DFT results

PET-OMat-S (machine-learned potential) gives the copper zinc bromide Cu2ZnBr4 [P-42m, tetragonal] a frequency of the lowest Γ-point optical mode (negative values denote imaginary frequencies) of 44.87 cm⁻¹. DFT-r2SCAN predicts that Ga3PO7 [R3m, rhombohedral] has a frequency of the lowest Γ-point optical mode (negative values denote imaginary frequencies) of 66.87 cm⁻¹ and a mean κ_lat (T = 300 K) of 7.536 W m-1 K-1. MACE-MPA-0 (machine-learned potential) gives the calcium copper gallium germanide CaCuGa2Ge [I4mm, tetragonal] a frequency of the lowest Γ-point optical mode (negative values denote imaginary frequencies) of 79.52 cm⁻¹. DFT-HSE06 gives the potassium bromide KBr2 [C2/m, monoclinic] (under biaxial strain of +4.5% in the (100) plane) a frequency of the lowest Γ-point optical mode (negative values denote imaginary frequencies) of 25.27 cm⁻¹. DFT (LDA) predicts that the Li-Nb-Os-Pb compound LiNbOsPb [F-43m, cubic] has a frequency of the lowest Γ-point optical mode (negative values denote imaginary frequencies) of 153.8 cm⁻¹. DFT-PBEsol gives the Ti-Ir-Pd-Al compound Ti3Ir2PdAl3 [P-62m, hexagonal] a frequency of the lowest Γ-point optical mode (negative values denote imaginary frequencies) of 92.93 cm⁻¹. r2SCAN+D3(BJ) gives the sodium thallium niobium oxide Na2TlNbO4 [I-42m, tetragonal] a frequency of the lowest Γ-point optical mode (negative values denote imaginary frequencies) of 28.07 cm⁻¹, a mean electronic dielectric constant ε∞ of 3.680, a directionally averaged long-wavelength refractive index of 1.918 and a signed birefringence (nε − nω) of -0.008. DFT-PBEsol gives the Co-Ni compound CoNi5 [Cmmm, orthorhombic] (lattice parameters set to CoCu5 values) a frequency of the lowest Γ-point optical mode (negative values denote imaginary frequencies) of 166.7 cm⁻¹. DFT-PBEsol gives the Sc-Pd-Ni compound Sc3Pd2Ni [P4/mmm, tetragonal] a frequency of the lowest Γ-point optical mode (negative values denote imaginary frequencies) of 79.08 cm⁻¹, an e-ph resistivity at 300 K (I ∥ ab) of 10.97 μΩ-cm, a ρph(300 K) along c of 11.89 μΩ-cm, an EPC constant λ of 0.322 and an electron mean free path at 300 K of 7.751 nm. HSE06+D3 predicts that As2S2Se [R-3m] has a frequency of the lowest Γ-point optical mode (negative values denote imaginary frequencies) of -94.18 cm⁻¹. DFT-r2SCAN gives the Ag-Cu-In-Bi compound AgCuIn2Bi2 [F222, orthorhombic] a frequency of the lowest Γ-point optical mode (negative values denote imaginary frequencies) of 25.51 cm⁻¹. DFT-r2SCAN predicts that CsRbLiInH6 [P3m1] (+0.8% biaxial strain in the (0001) plane) has a frequency of the lowest Γ-point optical mode (negative values denote imaginary frequencies) of 43.34 cm⁻¹, a mean electronic dielectric constant ε∞ of 3.261, a directionally averaged long-wavelength refractive index of 1.806 and a signed birefringence (nε − nω) of 0.058.